Calculated properties

[ωB97M-V/SMD//B3LYP-D4] the aqueous cleavage of the Mo-O bond of MoO2(OH)-OMoO2OH (a cluster model of MoO3) by HF, 4 further explicit waters, etchant at 1 mol/L, a path on which the metal first binds the new group (remark: this method missed its lab check; the change with temperature is unreliable; the metal has fewer neighbors than in many solids, so may react far more easily than its film; the metal may hold too few waters; ωB97M-V's barriers on metals are below measured ones; forms with a further bridge, which can be much lower, were left out): Gibbs energy barrier at 80 °C (largest rise from the reactants or any minimum reached first) = 56.0 kJ/mol, log10 of the Eyring rate per bond in s⁻¹ (80 °C, 1 mol/L of etchant) = 4.6
[ωB97M-V/SMD//B3LYP-D4] aqueous oxidation of the Si-H bond of SiF3-H by peracetic acid with HF, 3 extra waters included explicitly, relative to the preassociated etchant at 1 M, multistep oxidation path (remark: this method missed its lab check; the change with temperature is unreliable): Gibbs energy barrier at 80 °C (largest rise from the reactants or any minimum reached first, even off the path) = 83.0 kJ/mol, log10 of the Eyring rate per bond in s⁻¹ (80 °C, 1 mol/L of preassociated etchant) = 0.6